DFT results

[hybrid DFT (HSE06)] cubic Y2O3 (Ia-3), Bi on Y's site, charge +1, spin 1/2, on the Y site with 6 O at a mean 2.28 Å, about S6 symmetry, nucleus: Y with 6 O at 2.28 to 2.30 Å, 5.31 Å from the atom with the most spin, mean of 6 alike (remark: this charge is never the stable one; the isotropic part lacks core polarization): isotropic HFCC of ⁸⁹Y = -0.81 MHz, anisotropic ⁸⁹Y hyperfine parameter b (A∥ = a + 2b) = -0.05 MHz